Calculated properties

PBEsol predicts that IrCoAl2 [P4/mmm] has a total magnetic moment per atom of 0.05 μB per atom. LDA predicts that a (11-20) slab of NiCu (~7 Å thick ({110} of the parent cubic lattice), outermost Cu replaced by Ag) has a total magnetic moment per atom of 0.18 μB per atom. r2SCAN+rVV10 predicts that VSn2S6 [C2/m] has a total magnetic moment per atom of 0.11 μB per atom. PBE gives CsKMnH6 [F-43m] a total magnetic moment per atom of 0.33 μB per atom. PBE gives the (001) facet of CrF2 (chromium(II) fluoride) [P21/c] (slab thickness = 7.1 Å) a total magnetic moment per atom of 1.33 μB per atom. PBE predicts that CrGeTe2 [Pnnm] has a total magnetic moment per atom of 1.00 μB per atom. WC predicts that the (100) facet of MnSnGe [P4/nmm] (slab thickness = 6.5 Å) (remark: not the ground state) has a total magnetic moment per atom of 0.89 μB per atom. LDA gives MnPS3 (manganese phosphorus trisulfide) [C2/m] (remark: not the ground state) a total magnetic moment per atom of 0.98 μB per atom. PBEsol gives the (100) facet of rutile vanadium dioxide (slab thickness = 6.8 Å) a total magnetic moment per atom of 0.33 μB per atom. vdW-DF-C09 gives the (100) facet of VSnO4 [Cmmm] (slab thickness = 6.5 Å) a total magnetic moment per atom of 0.17 μB per atom. optB88-vdW predicts that the (001) facet of NiNbO4 [P2/c] (slab thickness = 9.9 Å) has a total magnetic moment per atom of 0.17 μB per atom. PBE gives the (10-10) facet of hexagonal iron germanide (slab thickness = 11.5 Å) a total magnetic moment per atom of 0.82 μB per atom. PBE gives FeAl (iron monoaluminide) [R-3m] a total magnetic moment per atom of 0.35 μB per atom. PBE gives the (100) facet of Mn2Sb (dimanganese antimonide) [P4/nmm] (slab thickness = 3.9 Å) (remark: not the ground state) a total magnetic moment per atom of 2.36 μB per atom. PBEsol gives the (110) surface of CsCl-type CoSi [Pm-3m] (9.7 Å film) a total magnetic moment per atom of 0.18 μB per atom. PW91 predicts that Fe5Co2Pd3 [P4/mmm] has a total magnetic moment per atom of 1.91 μB per atom.